Calculated properties

We ran r2SCAN+rVV10 on the reaction C4H9S* + H2O → BuSH + OH* at a full inhibitor layer of butanethiol (bound by BuSH + OH* → C4H9S* + H2O; 5.7 per nm²) on model of the native oxide film on cobalt, wurtzite CoO(0001) with bridging OH at a surface density of 5.7 nm⁻² (A = 1.40 nm² per cell) (remark: this method missed its lab check on layers' densities and losses) and found that its transition-state energy relative to the separated reactants is 0.12 eV, its reaction energy from the separated reactants to the adsorbed products is -0.08 eV, its ΔE_r for non-interacting reactants going to non-interacting products is 1.37 eV, its ΔE, separated reactants → separated products, annealed surface is 0.77 eV and its gaseous product desorption energy is 1.45 eV.